First-principles data

Calculations on Cu2CdGeSe2Te2 (space group Fmm2) with PBEsol yield a lowest zone-centre optic mode frequency (negative when imaginary) of 40.76 1/cm, a lattice thermal conductivity at 300 K, averaged over x, y and z of 3.828 W/(m K) and an isotopically pure lattice thermal conductivity κ_pure at 300 K, averaged over x, y and z of 3.874 W/(m K).

With PET-MAD-S 1.6 (machine-learned potential), we obtain for V2Al (space group Cmcm) (+1% biaxial strain in the (010) plane) a lowest zone-centre optic mode frequency (negative when imaginary) of 148.8 1/cm.

Calculations on Mn2B (dimanganese boride) (space group I4/mcm) (ε_biax = +2% in the (100) plane) with r2SCAN yield a lowest zone-centre optic mode frequency (negative when imaginary) of 202.6 1/cm.

Calculations on Ce2N2S (space group P-3m1) with HSE06 yield a lowest zone-centre optic mode frequency (negative when imaginary) of 119.2 1/cm.

Calculations on ordered HgSe0.125Te0.875 (space group P-42m) with PET-MAD-S 1.6 (machine-learned potential) yield a lowest zone-centre optic mode frequency (negative when imaginary) of 20.98 1/cm, a lattice thermal conductivity at 300 K, averaged over x, y and z of 0.816 W/(m K), an in-plane (⊥ c) lattice thermal conductivity at 300 K of 0.854 W/(m K), a lattice contribution to the c-axis thermal conductivity at 300 K of 0.740 W/(m K) and an isotopically pure lattice thermal conductivity κ_pure at 300 K, averaged over x, y and z of 0.817 W/(m K).

Calculations on Ni2CuAl3 (space group Cmmm) with PBEsol yield a lowest zone-centre optic mode frequency (negative when imaginary) of 79.28 1/cm.

With SevenNet-0 (machine-learned potential), we obtain for MnIr7 (space group Fm-3m) (remark: not the ground state) a lowest zone-centre optic mode frequency (negative when imaginary) of 40.21 1/cm.

With r2SCAN, we obtain for In2Ga4P3Sb3 (space group P3m1) a lowest zone-centre optic mode frequency (negative when imaginary) of 29.27 1/cm, a lattice thermal conductivity at 300 K, averaged over x, y and z of 9.884 W/(m K), an in-plane (⊥ c) lattice thermal conductivity at 300 K of 11.77 W/(m K) and an isotopically pure lattice thermal conductivity κ_pure at 300 K, averaged over x, y and z of 10.01 W/(m K).

Calculations on RbAgGaF6 (space group C2) with HSE06 yield a lowest zone-centre optic mode frequency (negative when imaginary) of 34.00 1/cm.

With r2SCAN, we obtain for Ba3InO (space group Pm-3m) a lowest zone-centre optic mode frequency (negative when imaginary) of 40.17 1/cm.

Calculations on RhPt2Zn (space group Cmmm) (ε_biax = -1.5% in the (001) plane) with HSE06 yield a lowest zone-centre optic mode frequency (negative when imaginary) of 77.18 1/cm.

Calculations on SrTiF5 (space group C2/c) (6 GPa) with r2SCAN yield a lowest zone-centre optic mode frequency (negative when imaginary) of 67.93 1/cm.

With HISS+SOC, we obtain for ordered In0.5Al0.5P (space group I-42d) (ε_biax = +1.5% in the (001) plane) a lowest zone-centre optic mode frequency (negative when imaginary) of 94.42 1/cm.

Calculations on Mg3BN3 (space group P63/mmc) (+0.75% biaxial strain in the (0001) plane) with rVV10 yield a lowest zone-centre optic mode frequency (negative when imaginary) of 51.82 1/cm.

With PBEsol, we obtain for BaAu2GaGe (space group I-4m2) a lowest zone-centre optic mode frequency (negative when imaginary) of 57.22 1/cm, an e-ph resistivity at 300 K (I ∥ ab) of 19.12 uOhm cm, a c-axis electron-phonon resistivity at 300 K of 63.77 uOhm cm, an electron-phonon coupling parameter of 0.558 and an electronic mean free path at T = 300 K of 6.360 nm.

With r2SCAN, we obtain for ZnPbGeO4 (space group Pmc21) a lowest zone-centre optic mode frequency (negative when imaginary) of 52.59 1/cm.